Computed values

At the PBEsol level, YPt₂Pd₃ (C2/m, monoclinic) shows a density of states within about 0.4 eV of the Fermi energy of 0.821 states/eV per atom.
At the r2SCAN level, Y₂LuNi₃In₃ (Amm2, orthorhombic) shows a density of states within about 0.4 eV of the Fermi energy of 0.658 states/eV per atom and an energy of mixing ΔE_mix (reference states: YNiIn and LuNiIn, both in space group P6̄2m) of 1.560 meV/atom.
According to MS1, BaCoSi₂ (Pmmn, orthorhombic) has a density of states within about 0.4 eV of the Fermi energy of 0.516 states/eV per atom.
According to r2SCAN, ZrCoSi (Pnma, orthorhombic) has a density of states within about 0.4 eV of the Fermi energy of 0.654 states/eV per atom.
At the optB86b-vdW level, Pt5PdGe2Si (Cm) shows a density of states within about 0.4 eV of the Fermi energy of 0.222 states/eV per atom.
According to HSE06, a substitutional Ga impurity at the Al site (Ga(Al)) (site 1 of 2) in D022 vanadium trialuminide (1 out of 27) has a density of states within about 0.4 eV of the Fermi energy of 0.189 states/eV per atom.
According to SOGGA, ScZrSnC (P3̄m1, trigonal) has a density of states within about 0.4 eV of the Fermi energy of 0.389 states/eV per atom.
At the SG4 level, a neutral missing Ru atom (V(Ru)) in Ru₂NiB₂ (P4/mbm, tetragonal) (supercell of 40 atoms) shows a density of states within about 0.4 eV of the Fermi energy of 0.637 states/eV per atom.
According to PBEsol, neutral Au on the Cu site (Au(Cu)) in RhAuCuZn (F4̄3m, cubic) (supercell of 32 atoms) has a density of states within about 0.4 eV of the Fermi energy of 0.318 states/eV per atom.
According to PBEsol+SOC, a substitutional Cu impurity at the Pt site (Cu(Pt)) in Mg₆PtGa₂ (P6̄2m, hexagonal) (dopant: Cu, 25%) has a density of states within about 0.4 eV of the Fermi energy of 0.346 states/eV per atom.
According to MVS, HfFe4Pd (F-43m) has a density of states within about 0.4 eV of the Fermi energy of 0.716 states/eV per atom, a spin polarization around the Fermi energy of -55.59 % and a largest atomic spin magnetic moment of 2.662 μB.
At the MS-PBEl level, a substitutional Cr impurity at the Ru site (Cr(Ru)) in L12 NbRu₃ (1 out of 24) shows a density of states within about 0.4 eV of the Fermi energy of 1.051 states/eV per atom, a spin polarization around the Fermi energy of 0.35 % and a largest atomic spin magnetic moment of 2.431 μB.